Computed values

crystal & space group & method & result \\
\hline
Mg2WIr5B2 & #127 & DFT-r2SCAN & W 5d partial density of states at the Fermi level per eV per W atom 0.55; Ir 5d partial density of states at the Fermi level per eV per Ir atom 0.16; B 2p partial density of states at the Fermi level per eV per B atom 0.054 \\
Pd4InSn & #12 & DFT-r2SCAN & Pd 4d partial density of states at the Fermi level per eV per Pd atom 0.25; In 5s partial density of states at the Fermi level per eV per In atom 0.085; In 5p partial density of states at the Fermi level per eV per In atom 0.33; Sn 5s partial density of states at the Fermi level per eV per Sn atom 0.11; Sn 5p partial density of states at the Fermi level per eV per Sn atom 0.40 \\